Simulation summary

Q: What does r2SCAN+rVV10 give for ZnIn2SeS3 (P2/m, #10)?
A: The bulk modulus is 41 GPa.

Q: What does DFT (r2SCAN) give for RbY3S4 (R-3m, #166)?
A: The formation energy is -2.20 eV per atom.

Experimentally, LaS (Fm-3m) has a bulk modulus of 89 GPa.
Q: What does DFT (r2SCAN) give for NaCl-type LaS?
A: The bulk modulus is 85 GPa.

Task: estimate the hybrid DFT (HSE06) result for InSnBr3 (R3c, #161).
Answer: calculated least direct gap 3.29 eV, calculated band gap with spin-orbit coupling 3.08 eV, density 3.80 g/cm³ and energy above competing phases 16 meV/atom

Q: What does DFT (r2SCAN) give for a (100)-oriented AuCd3 surface (Pm-3m, #221)?
A: The surface energy is 0.53 J/m².

Task: estimate the DFT (r2SCAN) result for Ti3ON (C2/m, #12).
Answer: bulk modulus 209 GPa

Q: What does r2SCAN+rVV10 give for SmIO5 (C2/c, #15)?
A: The density is 5.96 g/cm³ and the energy above competing phases is 66 meV/atom.

Q: What does r2SCAN+rVV10 give for CaIrSn (P4/nmm, #129)?
A: The shear modulus is 40 GPa and the Young's modulus is 102 GPa.

Q: What does DFT (r2SCAN) give for TbCo9Si2 (I41/amd, #141)?
A: The formation energy is -0.23 eV per atom.

Q: What does DFT (PBEsol) give for NdNiSiN (P4/nmm, #129)?
A: The density is 7.11 g/cm³, the energy above competing phases is -51 meV/atom and the states at Fermi level is 0.46 per eV per atom.

Task: estimate the hybrid DFT (HSE06) result for InGaSeS2 (Cc, #9).
Answer: formation energy -0.70 eV per atom

Q: What does DD-RSH-CAM with spin-orbit coupling give for palmierite-type Ba3Nb2O8?
A: The calculated band gap is 7.67 eV.

Q: What does a photodiode's simulation (drift-diffusion, with HSE06's gap and AMSET on r2SCAN's bands) give for MgZrN2 (I41/amd, #141)?
A: The photodiode bandwidth is 10.95 GHz, the bandwidth-efficiency product is 10.10 GHz, the saturation current density is 11200.3 A/cm² and the quantum efficiency at 430 nm is 92 %.

Q: What does DFT (r2SCAN) give for Cr2C (Pnnm, #58)?
A: The net magnetic moment is 0.00 μB per atom.

Task: estimate the DFT (r2SCAN) result for a (101)-oriented CuPtO2 surface (Pmna, #53).
Answer: surface energy 1.53 J/m²

Q: What does DFT (r2SCAN) give for Sc2ZrCo (Pnma, #62)?
A: The calculated band gap is 0.00 eV.